Calculated properties

MgCd3 [Pmmn] by PET-MAD-S 1.6 (machine-learned potential) -> ΔE<sub>f</sub> -0.1 eV atom⁻¹ [experiment: MgCd3 (P63/mmc): formation enthalpy -20.8 kJ/mol (298 K)]
hafnium germanate [#115] by MS2 (remark: doubtful: it includes the strain energy of another functional's geometry) -> ΔE<sub>f</sub> -2.3 eV atom⁻¹
Pd<sub>2</sub>CuAuZn [#63] by r2SCAN -> ΔE<sub>f</sub> -0.3 eV atom⁻¹
Cu3Al3SiSe8 [P-4] by PBEsol -> ΔE<sub>f</sub> -0.6 eV atom⁻¹
Pt<sub>2</sub>NiCu<sub>2</sub>Al<sub>5</sub> [#8] by MACE-MPA-0 (machine-learned potential) -> ΔE<sub>f</sub> -0.6 eV atom⁻¹
Rb2AuBi [Cmcm] by r2SCAN -> ΔE<sub>f</sub> -0.5 eV atom⁻¹
PbSiC<sub>2</sub> [#160] by OFR2 (remark: doubtful: it includes the strain energy of another functional's geometry) -> ΔE<sub>f</sub> 0.9 eV atom⁻¹
NaAlSnPbO<sub>6</sub> [#146] by SCAN (remark: doubtful: it includes the strain energy of another functional's geometry) -> ΔE<sub>f</sub> -2.0 eV atom⁻¹